formula	case	method	remark	result
thermal ALD of Al3Ti on Al-terminated Al3Ti(110) from Ti(CH3)Cl3, then AlH3(N(CH3)3)	doses: 10 Pa for 2 s then 100 Pa for 10 s, with 5 s purges	a mean-field microkinetic model on r²SCAN+rVV10//rev-vdW-DF2 (worse than guessing on published processes)	this model missed its lab check; growth from the precursor alone may be false; the model has no sink for the precursor's carbon, so any that stays limits growth; saturation is unsure, as dense layers rebuild the surface; the cycles deposit an excess of the co-reactant's metal, with solid C favoured; the co-reactant alone keeps depositing its own metal; not yet steady	net per-cycle Al growth at 100 °C 11 atoms/nm²; net per-cycle Ti growth at 100 °C 0.0096 atoms/nm²
thermal ALD of CuAl on Al/Cu-terminated η2-CuAl(001) (axes b < c < a) from [Cu(Me-amd)]2, then AlH(CH3)2	doses: 10 Pa for 2 s then 100 Pa for 10 s, with 5 s purges, Me-amd: N,N'-dimethylacetamidinate	a mean-field microkinetic model on rev-vdW-DF2 (worse than guessing on published processes)	this model missed its lab check; growth from the precursor alone may be false; the precursor already loosens a ligand as it lands; the model has no sink for the precursor's carbon, so any that stays limits growth; the cycles deposit an excess of the co-reactant's metal, off the film's composition, with solid C favoured; the co-reactant alone keeps depositing its own metal	net per-cycle Al growth at 200 °C 19000 atoms/nm²; net per-cycle Cu growth at 200 °C 5.2 atoms/nm²
thermal ALD of Ni2Al3 on Al-terminated Ni2Al3(10-11) from NiCl2, then AlH3(N(CH3)3)	doses: 10 Pa for 2 s then 100 Pa for 10 s, with 5 s purges	a mean-field microkinetic model on RPBE//rev-vdW-DF2 (worse than guessing on published processes)	this model missed its lab check; growth may be false or begin too cold, as the functionals may put it too far downhill; growth from the precursor alone may be false; some by-products' volatility is assumed; unlimited, CVD-like growth from an endless supply of gas, off the film's composition; the amount may depend on the film's assumed reach; the co-reactant alone keeps depositing its own metal	net per-cycle Al growth at 300 °C 9.2e+06 atoms/nm²; net per-cycle Ni growth at 300 °C 32 atoms/nm²; net per-cycle Al growth at 400 °C 1e+07 atoms/nm²; net per-cycle Ni growth at 400 °C 33 atoms/nm²
thermal ALD of RuAl on Al/Ru-terminated RuAl(110) from [RuCl2(CO)3]2, then AlH3(N(CH3)3)	doses: 10 Pa for 2 s then 100 Pa for 10 s, with 5 s purges	a mean-field microkinetic model on rev-vdW-DF2 (worse than guessing on published processes)	this model missed its lab check; growth from the precursor alone may be false; the model has no sink for the precursor's carbon, so any that stays limits growth; some by-products' volatility is assumed; by-products leave only because the model's crowding weakens their binding; the cycles deposit an excess of the co-reactant's metal, off the film's composition, with solid C favoured; the amount may depend on the film's assumed reach; the co-reactant alone keeps depositing its own metal; the outcome rests on a by-product's vapour pressure, which is very unsure	net per-cycle Al growth at 200 °C 180000 atoms/nm²; net per-cycle Ru growth at 200 °C 3.9 atoms/nm²
thermal ALD of CuAl2 on Al/Cu-terminated θ-CuAl2(101) from [Cu(Me-amd)]2, then AlH3(N(CH3)3)	doses: 10 Pa for 2 s then 100 Pa for 10 s, with 5 s purges, Me-amd: N,N'-dimethylacetamidinate	a mean-field microkinetic model on RPBE//rev-vdW-DF2 (worse than guessing on published processes)	this model missed its lab check; growth from the precursor alone may be false; the precursor already loosens a ligand as it lands; the model has no sink for the precursor's carbon, so any that stays limits growth; saturation is unsure, as dense layers rebuild the surface; the cycles deposit an excess of the co-reactant's metal, off the film's composition; the co-reactant alone keeps depositing its own metal	net per-cycle Al growth at 200 °C 1500 atoms/nm²; net per-cycle Cu growth at 200 °C 4.9 atoms/nm²
thermal ALD of NiAl on Al-terminated NiAl(100) from Ni(tmeda)Cl2, then Al(CH3)3, then H2	doses: 10 Pa for 2 s then 100 Pa for 10 s then 100 Pa for 10 s, with 5 s purges, tmeda: tetramethylethylenediamine	a mean-field microkinetic model on RPBE//rev-vdW-DF2 (worse than guessing on published processes)	this model missed its lab check; growth from the precursor alone may be false; the precursor already loosens a ligand as it lands; the model has no sink for the precursor's carbon, so any that stays limits growth; the precursor may be bound too weakly, as this method favours another spin; saturation is unsure, as dense layers rebuild the surface; self-limited growth, with solid C favoured; the amount may depend on the film's assumed reach	net per-cycle Al growth at 300 °C 15 atoms/nm²; net per-cycle Ni growth at 300 °C 14 atoms/nm²
thermal-mode ALD of RhAl, step 1 Rh(CH2CHCH2)(CO)2, step 2 Al(C2H5)3, on the RhAl(110) growth surface with both Al and Rh in the terminating layer	doses: 10 Pa for 2 s then 100 Pa for 10 s, with 5 s purges	a mean-field microkinetic model on optB88-vdW//rev-vdW-DF2 (worse than guessing on published processes)	this model missed its lab check; the model has no sink for the precursor's carbon, so any that stays limits growth; no growth of RhAl, with solid C favoured; that may be false, as this functional puts deposition too far uphill	net per-cycle Al growth at 200 °C 0.00 atoms/nm²; net per-cycle Rh growth at 200 °C 0.00 atoms/nm²; net per-cycle Al growth at 300 °C 0.0087 atoms/nm²; net per-cycle Rh growth at 300 °C 0.0087 atoms/nm²
CoAl-on-CoAl(110) thermal ALD (Al/Co-terminated surface) with CoCp₂, Al(CH3)2Cl and H2 dosed in that order	doses: 10 Pa for 2 s then 100 Pa for 10 s then 100 Pa for 10 s, with 5 s purges	a mean-field microkinetic model on rev-vdW-DF2 (worse than guessing on published processes)	this model missed its lab check; the model has no sink for the precursor's carbon, so any that stays limits growth; no growth of CoAl; that may be false, as this functional puts deposition too far uphill; not yet steady	net per-cycle Al growth at 100 °C 0.015 atoms/nm²; net per-cycle Co growth at 100 °C 0.015 atoms/nm²
thermal ALD of Al3Sc on Al/Sc-terminated Al3Sc(111) from ScCp2Cl, then Al(CH3CH(CH2)CH3)3	doses: 10 Pa for 2 s then 100 Pa for 10 s, with 5 s purges	a mean-field microkinetic model on r²SCAN+rVV10//rev-vdW-DF2 (worse than guessing on published processes)	this model missed its lab check; the model has no sink for the precursor's carbon, so any that stays limits growth; the cycles deposit an excess of the co-reactant's metal, with solid C favoured; the co-reactant alone keeps depositing its own metal; not yet steady	net per-cycle Al growth at 400 °C 31000 atoms/nm²; net per-cycle Sc growth at 400 °C 0.00 atoms/nm²